Q: What does r²SCAN give for Mo migration by the interstitial mechanism in TaB2 (P6/mmm)?
A: The magnetic moment of Mo (in the lowest state) is 0 μB, the relaxation volume (in the lowest state) is 27.9 Å³ and the shortest Mo-B distance (in the lowest state) is 2.01 Å.

Q: What does GGA-PBEsol give for the solute Mo on the (111) surface of Rh (Fm-3m) (Mo dopant occupying a surface Rh lattice site at the step foot, one dopant per 8.0 Å step length, non-reconstructed (332) vicinal slab, 12.3 Å terraces, close-packed B-step with a triangular microfacet)?
A: The magnetic moment of Mo is 0.0 μB.